Computed values

r²SCAN+rVV10 run on amorphous SiO2 slab with an areal density of 4.1 OH per nm², etch step (*O)3Si(OH) + HF(g) + HF(g) → (*O)2SiF(OH) + *OH + HF(g) (HF breaking the Si-O back bond, with a second HF as the proton's relay), site with one Si atom initially bonded to four O atoms (1.59, 1.61, 1.64, 1.65 Å), 1.45 nm² surface cell (remark: not checked against measurements; one patch of a glass that a learned potential made; one site of one small amorphous model; the surface is metastable, as it has a lower form) finished: co-adsorption energy of both molecules before reaction (negative if bound) = -1.33 eV, reaction energy (from the separated reactants to the separated products) = -0.21 eV, reaction energy (from the separated reactants to the separated products, at the best site found) = -1.44 eV, reaction energy (from the separated reactants to the adsorbed products, before desorption) = -0.57 eV
HSE06-D3(BJ)//r²SCAN+rVV10 with a ωB97M-V cluster correction run on CH3-Si(111) (every atop Si site bearing one CH3), etch step (*Si)3Si(CH3) + HF(g) + H2O(g) → (*Si)2SiF(CH3) + *SiH + H2O(g) (HF breaking the Si-Si back bond, with H2O as the proton's relay), periodic slab with a lateral area of 1.15 nm² (remark: not checked against measurements) finished: co-adsorption energy of both molecules before reaction (negative if bound) = -0.59 eV, reaction energy (from the separated reactants to the separated products) = 0.09 eV, reaction energy (from the separated reactants to the adsorbed products, before desorption) = -0.11 eV, desorption energy of the gaseous product = 0.20 eV